DFT results

| formula | space group | system | functional | remark | result |
|---|---|---|---|---|---|
| ordered Mg0.5Hg0.5Se | I-42d, no. 122 | uniaxial strain ε = +1% along [001] | DFT (r2SCAN) | without LO-TO splitting | highest phonon wavenumber at q = 0 (without LO–TO splitting) 289 cm-1 |
| K2TaNbO6 | Imm2 | +2% biaxial strain in the (010) plane, other dimensions held | DFT-PBEsol | - | elastic strain energy 8.888 meV atom⁻¹; mean in-plane stress σ_∥ (positive = tensile) 4.999 GPa |